Within SevenNet-0 (machine-learned potential), hexagonal CaPd5 (space group P6/mmm) (biaxially strained by +1.6% in the (0001) plane) (remark: without LO-TO splitting) is found to have a highest Γ-point phonon frequency of 233 1/cm.
AgAu2 (space group Immm) was studied in PET-OMat-S (machine-learned potential) (remark: without LO-TO splitting), where its highest Γ-point phonon frequency equals 129 1/cm.
Within GGA-PBEsol, monoclinic RbGeBrI2 (space group Cm) (uniaxial strain ∥ [001]: +3.6%, transverse dimensions constant) (remark: without LO-TO splitting) is found to have a highest Γ-point phonon frequency of 174 1/cm.
Within MACE-MPA-0 (machine-learned potential), TaW3C2N2 (space group Pmm2) (remark: without LO-TO splitting) is found to have a highest Γ-point phonon frequency of 488 1/cm.